Calculated properties

BiIn2Br (P-6m2, no. 187) by LDA (remark: doubtful) -> density of electronic states g(E) within roughly 0.2 eV on either side of the Fermi level 0.102 states/eV per atom
Ge3Sn (P-3m1), +0.8% biaxial strain in the (0001) plane by GGA-PBEsol -> lattice parameter a 4.195 Å, length of lattice vector c 13.63 Å, ρ 5.383 g/cm³, average distance from each atom to its closest neighbor 2.505 Å, shortest Sn–neighbor distance in the first coordination shell 2.603 Å, longest Sn bond length in the first coordination shell 2.810 Å